Simulation summary

4H-SiC (space group P63mc), interstitial B, 4H polytype, charge +2, spin 1/2, about C3v symmetry, nucleus: C with 1 B at 1.67 Å and 4 Si at 1.94 to 2.02 Å, 1.67 Å from the atom with the most spin, mean of 3 alike
functional: HSE06
¹³C hyperfine tensor eigenvalue with the smallest absolute value: -1.76 MHz
middle principal component of the carbon-13 HFC tensor (ordered by magnitude): -2.08 MHz
largest-magnitude principal value of the ¹³C hyperfine tensor: 11.7 MHz
part of the ¹³C hyperfine constant a_iso due to core-electron spin polarization: -3.22 MHz